{"formula": "AgCuB2S2Se2", "sg": "C2, monoclinic", "case": "-0.8% biaxial strain in the (010) plane", "xc": "PET-OMat-S (machine-learned potential)", "energy relative to the unstrained structure [meV atom⁻¹]": 0.752, "mean in-plane normal stress in the tension-positive convention [GPa]": -0.879}
{"formula": "L12 Co3Ta", "case": "+1.5% biaxial strain in the (001) plane", "xc": "PET-MAD-S 1.6 (machine-learned potential)", "energy relative to the unstrained structure [meV atom⁻¹]": 6.293, "mean in-plane normal stress in the tension-positive convention [GPa]": 5.708}
{"formula": "4H-SiC", "sg": "P63mc", "case": "+1.5% biaxial strain in the (10-10) plane", "xc": "GFN1-xTB (tight binding)", "energy relative to the unstrained structure [meV atom⁻¹]": 7.036, "mean in-plane normal stress in the tension-positive convention [GPa]": 6.553}
{"formula": "In5AlAs6", "sg": "P3m1", "case": "-2.25% uniaxial strain along [1-100], other dimensions held", "xc": "PET-MAD-S 1.6+D3(BJ) (machine-learned potential)", "energy relative to the unstrained structure [meV atom⁻¹]": 4.232, "tension-positive uniaxial stress [GPa]": -2.271}
{"formula": "AlAgO2", "sg": "P63/mmc, hexagonal", "case": "-1% biaxial strain in the (0001) plane", "xc": "OFR2", "energy relative to the unstrained structure [meV atom⁻¹]": 2.795, "mean in-plane normal stress in the tension-positive convention [GPa]": -3.920}
{"formula": "V2LuLaO8", "sg": "I-4m2, tetragonal", "case": "-0.5% biaxial strain in the (001) plane", "xc": "r2SCAN", "energy relative to the unstrained structure [meV atom⁻¹]": 0.499, "mean in-plane normal stress in the tension-positive convention [GPa]": -1.162}
{"formula": "Ti2Mg2SrO7", "sg": "Imm2, orthorhombic", "case": "-1% uniaxial strain along [100]", "xc": "PBEsol", "energy relative to the unstrained structure [meV atom⁻¹]": 0.786, "tension-positive uniaxial stress [GPa]": -2.269}
{"formula": "ordered AlSb0.6As0.4", "sg": "Cm, monoclinic", "case": "+2.25% biaxial strain in the (001) plane, other dimensions held", "xc": "BEEF-vdW", "energy relative to the unstrained structure [meV atom⁻¹]": 10.66, "mean in-plane normal stress in the tension-positive convention [GPa]": 2.631}